{"compound": "PtCoFe₁₄", "space_group": "I4/mmm", "method": "PBEsol+DMFT", "maximum PM-phase persistent d-shell moment [μB]": 1.972, "highest instantaneous on-site magnetic moment of the d electrons [μB]": 2.439}
{"compound": "MnTe2", "space_group": "R-3m", "system": "-2.4% biaxial strain in the (0001) plane", "method": "PBEsol+DMFT", "maximum PM-phase persistent d-shell moment [μB]": 2.965, "highest instantaneous on-site magnetic moment of the d electrons [μB]": 3.228}
{"compound": "NiGeO3", "space_group": "R-3", "method": "PBEsol+DMFT", "maximum PM-phase persistent d-shell moment [μB]": 1.886, "highest instantaneous on-site magnetic moment of the d electrons [μB]": 1.917}
{"compound": "Cd₂SnFe₃", "space_group": "P4/mmm", "method": "PBEsol+DMFT", "maximum PM-phase persistent d-shell moment [μB]": 2.346, "highest instantaneous on-site magnetic moment of the d electrons [μB]": 2.563}
{"compound": "Pt₃PdLa₄Si₄", "space_group": "P1", "system": "Cm order", "method": "PBEsol+DMFT", "maximum PM-phase persistent d-shell moment [μB]": 0.000, "highest instantaneous on-site magnetic moment of the d electrons [μB]": 0.739, "quasiparticle mass enhancement": 1.001}
{"compound": "Ni₃MnSc₂", "space_group": "Cmmm", "system": "-0.8% uniaxial strain along [001]", "method": "PBEsol+DMFT", "maximum PM-phase persistent d-shell moment [μB]": 3.427, "highest instantaneous on-site magnetic moment of the d electrons [μB]": 3.594}
{"compound": "Fe4NiAl2", "space_group": "R-3m", "system": "at 2 GPa", "method": "PBEsol+DMFT", "maximum PM-phase persistent d-shell moment [μB]": 1.870, "highest instantaneous on-site magnetic moment of the d electrons [μB]": 2.359}
{"compound": "Cu₂RuO₅", "space_group": "I4mm", "method": "PBEsol+DMFT", "maximum PM-phase persistent d-shell moment [μB]": 0.829, "highest instantaneous on-site magnetic moment of the d electrons [μB]": 1.504}